Simulation summary

O-deficient orthorhombic Pca2_1 ZrO<sub>2</sub> with uncompensated vacancies on 3.12% of the O sites, clamped to the polar phase's (111) plane at -2% biaxial strain, in its own lowest orientation, Zr32O62 cell
functional: HSE06 on r2SCAN+rVV10 geometries
remark: not checked against measurements
computed electronic band gap (counting any defect levels): 2.29 eV

isolated In adatom on a 1T-SnS<sub>2</sub> monolayer, unreacted with the surface
functional: rev-vdW-DF2
remark: the same calculation in r2SCAN+rVV10 missed its lab check
adatom adsorption energy vs. free atom, sign chosen so that positive means bound: 2.55 eV

the reaction Al(C2H5)3F* → Al(C2H5)2F* + C2H5* on Al/Ru-terminated RuAl(110)
functional: rev-vdW-DF2
remark: this method puts whole depositions too far uphill; a bond is so stretched that an adsorbate may be little more than its pieces
reaction energy for separately adsorbed reactants and products: -0.63 eV

dysprosium sesquioxide [Ia-3, cubic], K<sub>Dy</sub>, on the 8a site with 6 O neighbours at a mean 2.28 Å
functional: r²SCAN
unpaired electron count excluding 4f shells at charge -1: 1
unpaired electron count excluding 4f shells at charge -2: 0.0

β-Si3N4(0001) with 6.0 NH2 and 6.0 NH per nm², reaction N-H* + SiMe(OMe)3 → N-SiMe(OMe)2* + MeOH (first ligand exchange), 1.50 nm² cell
functional: HSE06-D3(BJ)//r2SCAN+rVV10 with a CCSD(T) cluster correction
remark: not checked against measurements
reactant E<sub>ad</sub> (negative for exothermic adsorption): -0.69 eV
energy of the separated products relative to the separated reactants: -0.15 eV
E(adsorbed products before desorption) − E(separated reactants): -0.25 eV
gaseous product desorption energy: 0.09 eV

Al(OH)<sub>2</sub>(H<sub>2</sub>O)-PH<sub>2</sub> + Br<sub>2</sub> reaction in water (Al–P bond oxidation, cluster model of AlP), 3 further explicit waters, etchant at 1 mol/L, multistep oxidation
functional: ωB97M-V/SMD//B3LYP-D4
remark: this method missed its lab check; no saddle was found, so a constrained structure stands in for it; in ωB97M-V/SMD it lies below a neighboring minimum, so is no barrier from that side; includes the metal's uptake of water; the metal may hold too few waters
relative free energy of transition state 1 from the separated reactants, P–Br bond making and Br–Br bond breaking, 25 °C: 3.3 kJ/mol
Gibbs free energy of TS2 (Al–P bond cleavage) relative to the separated reactants at 25 °C: -199.9 kJ/mol

bilayer of PtSSe (Se-Pt-S from the bottom) on PtSSe (S-Pt-Se from the bottom) midway between AbC AcB and AbC BaC stacking, sites lettered from the bottom, anions in capitals
functional: optB86b-vdW
remark: not checked against measurements; sensitive to the choice of valence shells
ΔE vs. AbC AcB stacking: 24.51 meV per unit cell
interlayer separation measured between the facing planes of atoms: 3.097 angstrom

pristine C54 TiSi<sub>2</sub>(001), surface Ti atom (bonded to 8 Si, and to F of the adsorbate; 0.1 Å above the adsorbate-free surface's top heavy atom; one of 3 alike) beside reacted TaF5 (split into F4Ta (on Si and Ti) and F (on Ti)), coverage 0.64 per nm²
functional: RPBE ΔSCF on r2SCAN+rVV10 geometries
remark: its lab check passed, but had no case like this; the thin slab distorts; the surface is metastable, as it has a lower form; its calibration, in a metal, may not carry over; other products may be lower
Ti 2p3/2 BE (vs. E<sub>F</sub>, one-point calibration to experiment): 454.14 eV

a-InGaZnO<sub>4</sub> model prepared by cooling at 3 K/ps, Zn atom (bonded to 4 O; 3.16 Å from the defect) at an O vacancy with one H 4.4 Å away (charge +1; as H on metal; the missing O was bonded to 2 Ga and 1 Zn; the metals nearest to the vacant site are Ga at 1.8 Å, Ga at 2.0 Å, Zn at 2.7 Å, Zn at 2.9 Å and Zn at 3.2 Å)
functional: r²SCAN
remark: such values missed their lab check; a learned potential made the glass
C_Q (e²qQ/h) of ⁶⁷Zn: -18.7 MHz
asymmetry η<sub>Q</sub> of the quadrupole coupling tensor: 0.74

monoclinic hafnium(IV) oxide, Ir<sub>i</sub>, charge +2, spin 1/2, about Ci symmetry, nucleus: Ir with 4 O at 2.01 to 2.03 Å and 2 Hf at 2.58 Å, part of the defect and with the most spin
functional: PBEsol on HSE06 geometries
net spin within the atom's Voronoi cell: 0.690 electrons

H interstitial near the interfaces of a HfO<sub>2</sub>/SiO<sub>2</sub>/Si(110) gate stack, 1.2 Å into the Si from interface 1, the upper (110) face of Si against SiO2, bonded to 1 O at charge +1, bonded to 1 Si at charge -1
functional: TASK
remark: one site in one model; its depth differs with its charge; the same calculation in HSE06 missed its lab check
U_eff = E(q+1) + E(q−1) − 2E(q) at q = 0: 0.03 eV

cobalt disilicide [Fm-3m, cubic], decohesion at a (111) layer of antimony atoms substituting for silicon, fluorite-type structure, 2.05 Sb per nm² or 1 per 4 primitive cells of the plane, neutral cell, cut between atomic planes 1.53 Å apart, with Si outermost on both sides
functional: RPBE on rescaled r2SCAN geometries
remark: not checked against measurements
rigid ΔW<sub>sep</sub> per Sb atom (doped minus pure crystal): -1.57 eV
maximum traction under rigid separation (estimated at the r2SCAN peak-traction opening): 21.4 GPa
relative change in cohesive strength vs. the pure crystal (estimated at the r2SCAN peak-stress separation): -15.0 %

gaseous Hacnac, name: 4-methylamino-3-penten-2-one
functional: binary-encounter-Bethe (BEB) theory on G0W0 levels//ωB97X-D3(BJ)
remark: not checked against measurements
⟨σ<sub>ion</sub> v⟩ for Maxwellian electrons at kT_e = 2 eV: 6.7e-16 m³/s
⟨σ<sub>ion</sub> v⟩ for Maxwellian electrons at kT_e = 3 eV: 4.4e-15 m³/s
⟨σ<sub>ion</sub> v⟩ for Maxwellian electrons at kT_e = 5 eV: 2.6e-14 m³/s
⟨σ<sub>ion</sub> v⟩ for Maxwellian electrons at kT_e = 10 eV: 1.4e-13 m³/s

gaseous WH((CH3)3CN)2(N(CH3)2)
functional: ωB97X-D3(BJ)
magnitude of the dipole moment: 2.24 D

α-cristobalite SiO<sub>2</sub>(101) with a single-silanol density of 4.9 nm⁻², reaction O-AlMe2* + glycol → O-AlMe(OCH2CH2OH)* + CH4 (co-reactant's ligand exchange; following O-H* + AlMe3 → O-AlMe2* + CH4; the grafted Al is bonded to one O and one OH of the surface), 1.63 nm² cell
functional: RPBE//r2SCAN+rVV10
remark: not checked against measurements
energy of the separated products relative to the separated reactants: -1.07 eV
E(separated products) − E(separated reactants) at the best site found: -1.85 eV
E(adsorbed products before desorption) − E(separated reactants): -1.00 eV
gaseous product desorption energy: -0.07 eV

amorphous Hf0.5Zr0.5O2 on amorphous SiO2, Hf atom (bonded to 6 O at 1.99 to 2.15 Å; 3.7 Å from the defect's centre; 3.3 Å into the amorphous Hf0.5Zr0.5O2 from the interface) at interstitial H (charge +1; 4.6 Å into the amorphous Hf0.5Zr0.5O2 from the interface) in a stack
functional: PBEsol ΔSCF on HSE06 geometries
remark: atoms' shifts narrowly missed their lab check; one small model of the interface; the frozen core made Hf's shifts 21% too large in test molecules
E<sub>B</sub>(Hf 4f, with defect) − E<sub>B</sub>(Hf 4f, same atom without defect): 0.17 eV
Hf 4f core-level shift in the initial-state approximation, with respect to the same atom in the absence of the defect: 0.19 eV
ΔE<sub>B</sub>^final(Hf 4f), screening term only, vs. the same atom without the defect: -0.02 eV